Simulation summary

optB88-vdW on rev-vdW-DF2 geometries run on bare Ni(111), ordered monolayer of the thiol C2H6S (R-SH → RS* + ½ H2, R = ethyl), 3.85 molecules per nm², 1 per cell (remark: not checked against measurements; uncertain by about 0.2 μB) finished: Δμ_spin of the ferromagnetic slab (coated − uncoated) = -0.4 μB per molecule
r2SCAN+rVV10 on rev-vdW-DF2 geometries run on adsorbate-free Co(0001) surface, ordered monolayer of the alcohol C4H10O (R-OH → RO* + ½ H2, R = butyl), areal density 3.81 nm⁻², 1-molecule supercell (remark: not checked against measurements; uncertain by about 0.2 μB) finished: Δμ_spin of the ferromagnetic slab (coated − uncoated) = 0.4 μB per molecule